DFT results

AgCdRhF6 (silver cadmium rhodium fluoride) in P4_2nm | HSE06 | calculated lowest direct bandgap 3.34 eV | calculated electronic band gap E_g with SOC included 3.27 eV
AgSb3S5 in C2/m | r²SCAN shifted to the HSE06 gap | n(589 nm) at 3° from c 4.16 | refractive index n_b at 589 nm 5.05 | principal refractive index at 589 nm (axis close to the bc-plane normal) 4.93
Y2RhAgGa4 intermetallic in Amm2 | r²SCAN | Ga 4s orbital occupancy per atom 1.1 | E_F-referenced center of mass of the occupied Ga 4s partial DOS -6.70 eV | Ga 4p orbital occupancy per atom 2.3 | E_F-referenced center of mass of the occupied Ga 4p partial DOS -2.88 eV
CeRuIn intermetallic in C2/m | r²SCAN | ⟨ε_2^inter⟩ (800–2500 nm) 29
K2CeNp2S6 (potassium cerium neptunium sulfide) in C2/m | r²SCAN+rVV10 | b-axis hole mass m_h,b 4.9 m0 | hole effective mass along a 5.4 m0
Sr6CuAg3 intermetallic in P2_1/m | r²SCAN | calculated E_gap 0.00 eV
VRh5Ga4 in Cmmm | r²SCAN | average net Bader charge per V atom 1.16 e | average net Bader charge per Rh atom -0.76 e | average net Bader charge per Ga atom 0.66 e
Mg4Pd3Ag intermetallic in R-3m | r²SCAN | optical dielectric constant (real part, 633 nm) -11 | imaginary part of the relative permittivity at 633 nm 3.8
Sr2SnO2S2 in C2/m | r²SCAN shifted to the HSE06 gap | index of refraction at 18° to the a-axis for a wavelength of 589 nm 2.12 | n(589 nm) at 14° from c 2.25 | refractive index n_b at 589 nm 2.33
Y2NiIrB2N2 in P-4m2 | r²SCAN | imaginary part of the dielectric constant due to interband transitions at 3 eV 9.4 | imaginary part of the dielectric constant due to interband transitions at 5 eV 5.5
SmCuW2O8 in P-1 | r²SCAN | Sm 5d orbital occupancy per atom 1.1 | mean energy of the filled samarium 5d states measured from the valence band edge -5.45 eV | Cu 3d orbital occupancy per atom 9.7 | mean energy of the filled copper 3d states measured from the valence band edge -0.85 eV | W 5d orbital occupancy per atom 3.1 | mean energy of the filled tungsten 5d states measured from the valence band edge -6.40 eV
La2Mg2Sb3 in C2/m | r²SCAN+rVV10 | average volume per atom 29.6 A^3/atom
IrTe8I5 in P-1 | r²SCAN+rVV10 shifted to the HSE06 gap | calculated absorption onset energy minus bandgap 0.06 eV | direct absorption onset at α = 10 μm⁻¹ 1.70 eV | α_dir(589 nm) 35 per μm | ideal solar conversion efficiency of a 0.5 micron thick PV cell without phonon-assisted absorption 31.4 %
VGe (vanadium germanide) in P2_13 | r²SCAN | single-crystal elastic constant C11 286 GPa | single-crystal elastic constant C12 109 GPa | single-crystal elastic constant C44 70.8 GPa
Ba2Pd4Bi3Sb (barium palladium bismuth antimonide) in P-4m2 | r²SCAN+rVV10 | optical dielectric constant (real part, 633 nm) -4.6 | imaginary part of the relative permittivity at 633 nm 8.6
CuScSnS3 (copper scandium tin sulfide) in P2_1/m | r²SCAN | b-axis hole mass m_h,b 1.1 m0 | hole mass 2° off [101] 6.8 m0 | hole mass 5° off [10−1] 18 m0